Yb in place of Al at the 180° domain wall on (21-30) in wurtzite AlN, an IDB* with a kink every 2½ cells, whose step moves those kinks, charge 0, one defect per 82 Å² of wall by PBEsol on r2SCAN+rVV10 geometries (remark: not checked against measurements) => activation energy of the single wall step that crosses the defect, taken in the easier direction 0.741 eV, harder-direction activation barrier for a domain-wall step across the defect 0.766 eV, overall energy barrier for the domain wall to pass the defect, easier direction 1.058 eV, overall DW propagation barrier across the defect site (harder direction) 1.082 eV, activation energy for motion of an equal area of pristine domain wall 0.940 eV
Si_Al at the 180° (21-30) domain wall in wurtzite AlN, IDB*, 1 kink/2½ cells, kinks shift with the DW step, ε<sub>biaxial</sub> = +4% ⊥ polar axis, q = +1, 1 defect/83 Å² of DW by HSE06 on r2SCAN+rVV10 geometries (remark: not checked against measurements; uncorrected for its images' field, which can attract the wall) => activation energy of the single wall step that crosses the defect, taken in the easier direction 1.238 eV, harder-direction activation barrier for a domain-wall step across the defect 1.239 eV, overall energy barrier for the domain wall to pass the defect, easier direction 1.290 eV, overall DW propagation barrier across the defect site (harder direction) 1.341 eV
Ge in place of Al at the 180° domain wall on (10-10) in wurtzite AlN, the zigzag inversion boundary IDB*, charge +1, one defect per 93 Å² of wall, wall moving held flat by PBEsol on r2SCAN+rVV10 geometries (remark: not checked against measurements; uncorrected for its images' field, which can attract the wall) => activation energy of the single wall step that crosses the defect, taken in the easier direction 3.071 eV, harder-direction activation barrier for a domain-wall step across the defect 3.192 eV, overall energy barrier for the domain wall to pass the defect, easier direction 3.177 eV, overall DW propagation barrier across the defect site (harder direction) 3.192 eV
Hf_Al at the 180° (10-10) domain wall in wurtzite AlN, zigzag IDB*, ε<sub>xx</sub> = ε<sub>yy</sub> = +2% with z along the polar axis, charge q = +1, 1 defect per 93 Å² of domain wall, wall displaced as a flat plane by PBEsol on r2SCAN+rVV10 geometries (remark: not checked against measurements; uncorrected for its images' field, which can attract the wall) => activation energy of the single wall step that crosses the defect, taken in the easier direction 2.044 eV, harder-direction activation barrier for a domain-wall step across the defect 2.079 eV, overall energy barrier for the domain wall to pass the defect, easier direction 2.362 eV, overall DW propagation barrier across the defect site (harder direction) 2.403 eV
Sc_Ga at the 180° (21-30) domain wall in wurtzite GaN, array of kinks spaced 2.5 cells apart on an IDB*, wall moves as the kinks move, defect of charge 0, wall area 87 Å²/defect by r2SCAN on r2SCAN+rVV10 geometries (remark: not checked against measurements) => activation energy of the single wall step that crosses the defect, taken in the easier direction 0.940 eV, harder-direction activation barrier for a domain-wall step across the defect 0.946 eV, overall energy barrier for the domain wall to pass the defect, easier direction 1.252 eV, overall DW propagation barrier across the defect site (harder direction) 1.284 eV, activation energy for motion of an equal area of pristine domain wall 1.135 eV
Al substituting for Hf at the 180° domain wall on (010) in ferroelectric orthorhombic (Pca2_1) Hf<sub>0.5</sub>Zr<sub>0.5</sub>O<sub>2</sub>, cations ordered in alternating (001) layers, Pbca-type wall reversing the tetragonal pattern but keeping polar-layer registry, q = -1 defect on the (0, 0, 0) site of the paraelectric parent cell, one per 53 Å² of wall, switching path with O going through the cation plane by r2SCAN+rVV10 (remark: not checked against measurements; uncorrected for its images' field, which can attract the wall) => activation energy of the single wall step that crosses the defect, taken in the easier direction 0.600 eV, harder-direction activation barrier for a domain-wall step across the defect 0.840 eV, overall energy barrier for the domain wall to pass the defect, easier direction 0.987 eV, overall DW propagation barrier across the defect site (harder direction) 0.995 eV
P_N at the 180° (21-30) domain wall in wurtzite AlN, array of kinks spaced 2.5 cells apart on an IDB*, wall moves as the kinks move, defect of charge 0, wall area 82 Å²/defect by r2SCAN on r2SCAN+rVV10 geometries (remark: not checked against measurements) => activation energy of the single wall step that crosses the defect, taken in the easier direction 0.846 eV, harder-direction activation barrier for a domain-wall step across the defect 0.860 eV, overall energy barrier for the domain wall to pass the defect, easier direction 1.261 eV, overall DW propagation barrier across the defect site (harder direction) 1.302 eV, activation energy for motion of an equal area of pristine domain wall 1.027 eV
Al in place of Hf at the 180° domain wall on (010) in polar orthorhombic (Pca21) HfO2, with the tetragonal pattern reversed and the polar layers in register, which is locally Pbca, at -2% biaxial strain across the polar axis, charge -1, defect at (0, 0, 0) of the non-polar parent's cell, one defect per 52 Å² of wall, wall moving with oxygen crossing the cation plane by r2SCAN on r2SCAN+rVV10 geometries (remark: not checked against measurements; uncorrected for its images' field, which can attract the wall) => activation energy of the single wall step that crosses the defect, taken in the easier direction 0.600 eV, harder-direction activation barrier for a domain-wall step across the defect 0.834 eV, overall energy barrier for the domain wall to pass the defect, easier direction 0.991 eV, overall DW propagation barrier across the defect site (harder direction) 1.001 eV
Hf-site Zr at the (011) head-to-tail 90° domain boundary in ferroelectric Pca21 HfO<sub>2</sub>, twin variants related by abc → acb, charge state 0, defect coordinates (0, 0, 0) referred to the paraelectric parent cell, one defect in 74 Å² of wall, wall moves by O displacements within the original cation tetrahedra by r2SCAN+rVV10 (remark: not checked against measurements) => activation energy of the single wall step that crosses the defect, taken in the easier direction 0.060 eV, harder-direction activation barrier for a domain-wall step across the defect 0.075 eV, overall energy barrier for the domain wall to pass the defect, easier direction 0.079 eV, overall DW propagation barrier across the defect site (harder direction) 0.081 eV, activation energy for motion of an equal area of pristine domain wall 0.069 eV
C_N at the 180° (11-20) domain wall in wurtzite AlN, (11-20) armchair IDB, defect in the -1 charge state, 107 Å² of wall per defect, wall constrained to stay flat while moving by r2SCAN+rVV10 (remark: not checked against measurements; uncorrected for its images' field, which can attract the wall) => activation energy of the single wall step that crosses the defect, taken in the easier direction 1.884 eV, harder-direction activation barrier for a domain-wall step across the defect 1.884 eV, overall energy barrier for the domain wall to pass the defect, easier direction 2.091 eV, overall DW propagation barrier across the defect site (harder direction) 2.091 eV
Mg_Al at the 180° (11-20) domain wall in wurtzite AlN, (11-20) armchair IDB, defect in the -1 charge state, 107 Å² of wall per defect, wall constrained to stay flat while moving by HSE06 on r2SCAN+rVV10 geometries (remark: not checked against measurements; uncorrected for its images' field, which can attract the wall) => activation energy of the single wall step that crosses the defect, taken in the easier direction 1.916 eV, harder-direction activation barrier for a domain-wall step across the defect 1.916 eV, overall energy barrier for the domain wall to pass the defect, easier direction 2.062 eV, overall DW propagation barrier across the defect site (harder direction) 2.062 eV
As_N at the 180° (21-30) domain wall in wurtzite GaN, array of kinks spaced 2.5 cells apart on an IDB*, wall moves as the kinks move, defect of charge 0, wall area 87 Å²/defect by HSE06 on r2SCAN+rVV10 geometries (remark: not checked against measurements) => activation energy of the single wall step that crosses the defect, taken in the easier direction 0.922 eV, harder-direction activation barrier for a domain-wall step across the defect 0.934 eV, overall energy barrier for the domain wall to pass the defect, easier direction 1.298 eV, overall DW propagation barrier across the defect site (harder direction) 1.335 eV, activation energy for motion of an equal area of pristine domain wall 1.137 eV